According to HSE06, O on As's site next to Si on As's site in zinc-blende GaAs [F-43m] (charge -1, spin 1/2, about C1 symmetry, nucleus: As with 4 Ga at 2.44 to 2.47 Å, 2.47 Å from the atom with the most spin) (remark: this charge is never the stable one; the isotropic part lacks core polarization; in a test radical the isotropic part was over 25% off the all-electron value) has an isotropic ⁷⁵As hyperfine coupling a of 105 MHz and an axial ⁷⁵As hyperfine coupling b (A∥ = a + 2b) of 14.8 MHz.